DFT results

We ran r2SCAN+U on Ba3Mn2Ge4O14 in C2 and found that its elastic constant (C46) is -0.6 GPa. When Ti2NbGa in Cmcm is calculated with r2SCAN, the elastic constant (C11) is 219 GPa, the elastic constant (C12) is 90.5 GPa, the elastic constant (C13) is 101 GPa, the elastic constant (C22) is 239 GPa, the elastic constant (C23) is 84.0 GPa and the elastic constant (C33) is 238 GPa. When La4SnSeS2 in P2/m is calculated with r2SCAN+rVV10, the elastic constant (C11) is 119 GPa, the elastic constant (C12) is 39.1 GPa, the elastic constant (C13) is 53.4 GPa, the elastic constant (C22) is 119 GPa, the elastic constant (C23) is 55.2 GPa and the elastic constant (C33) is 102 GPa. We ran r2SCAN on Sc8PdAg2 in C2/m and found that its elastic constant (C46) is 0.3 GPa. We ran r2SCAN on Sc2Sn3 in Fdd2 and found that its elastic constant (C44) is 18.5 GPa, its elastic constant (C55) is 39.7 GPa and its elastic constant (C66) is 16.7 GPa. When Ca2Ir2InGe3 in Cm is calculated with r2SCAN, the elastic constant (C11) is 105 GPa, the elastic constant (C12) is 48.4 GPa, the elastic constant (C13) is 36.9 GPa, the elastic constant (C22) is 178 GPa, the elastic constant (C23) is 93.2 GPa and the elastic constant (C33) is 113 GPa. When V2Se3 in P-1 is calculated with r2SCAN, the elastic constant (C11) is 111 GPa, the elastic constant (C12) is 39.5 GPa, the elastic constant (C13) is 36.0 GPa, the elastic constant (C22) is 134 GPa, the elastic constant (C23) is 37.5 GPa and the elastic constant (C33) is 128 GPa. We ran r2SCAN on ScMg2Au4Al in R-3m and found that its elastic constant (C11) is 173 GPa, its elastic constant (C12) is 77.8 GPa, its elastic constant (C13) is 78.5 GPa, its elastic constant (C33) is 152 GPa, its elastic constant (C44) is 29.5 GPa and its elastic constant (C14) is -9.2 GPa. When Sr3Zn2Ge2 in C2/m is calculated with r2SCAN, the elastic constant (C11) is 62.8 GPa, the elastic constant (C12) is 23.0 GPa, the elastic constant (C13) is 30.0 GPa, the elastic constant (C22) is 77.7 GPa, the elastic constant (C23) is 25.8 GPa and the elastic constant (C33) is 64.9 GPa. We ran r2SCAN+rVV10 on Ta2NbMoS8 in Pmm2 and found that its elastic constant (C44) is 8.9 GPa, its elastic constant (C55) is 72.2 GPa and its elastic constant (C66) is 9.4 GPa. We ran r2SCAN on Ru2Si in I4/mmm and found that its elastic constant (C11) is 489 GPa, its elastic constant (C12) is 181 GPa, its elastic constant (C13) is 193 GPa, its elastic constant (C33) is 479 GPa, its elastic constant (C44) is 166 GPa and its elastic constant (C66) is 156 GPa. We ran r2SCAN on LiBa4W2N7 in P2/c and found that its elastic constant (C44) is 28.2 GPa, its elastic constant (C55) is 48.5 GPa, its elastic constant (C66) is 42.8 GPa, its elastic constant (C15) is 6.5 GPa, its elastic constant (C25) is 8.0 GPa and its elastic constant (C35) is 6.8 GPa.